DFT results

CuO (R3̄m, no. 166), using the NiO cell parameters; DFT (PBEsol); DOS within ~0.4 eV of EF 0.689 states/eV per atom; maximum phonon frequency at Γ (simulation cell) 426.3 1/cm
LaMoSb3 (Pbcm); SevenNet-l3i5 (machine-learned potential); compression modulus 68 GPa
In₂Ga₃Sb₅ (R3m, no. 160); r2SCAN meta-GGA; volume per atom 31.4 Å3/atom
Ti₃SnS₈ (P4̄, no. 81); DFT (PBEsol); compression modulus 18 GPa
La5Pb3Br (P63/mcm); PBE+D3(BJ); DOS within ~0.4 eV of EF 0.856 states/eV per atom
FeAs (P63/mmc), started as P63/mmc; WC; magnetization M 0.48 Bohr magnetons per atom
Ni₂NF (R3m, no. 160); DFT (PBEsol); magnetization M 0.15 Bohr magnetons per atom
Al2PAs (P3m1), +1.2% biaxial strain in the (0001) plane; DFT (PBE); strain along the (0001) plane normal -0.540 %
V₃NbSi₄ (Pmmm, no. 47); PET-OMat-S (machine-learned potential) (remark: without LO-TO splitting); highest Γ-point phonon frequency 442 1/cm
CoY₂O₄ (I4/mmm, no. 139); MACE-MPA-0 (machine-learned potential) (remark: without LO-TO splitting); highest Γ-point phonon frequency 686 1/cm
FePdLaGe₂ (F222, no. 22), under biaxial strain of -1.6% in the (001) plane; DFT (PBE); calculated energy gap 0.00 eV
GeSi₃ (Imm2, no. 44), under biaxial strain of +1% in the (010) plane; GFN1-xTB (tight binding); E(ε) − E(0) 2.398 meV atom⁻¹; half-trace of the in-plane stress tensor (compression negative) 1.675 GPa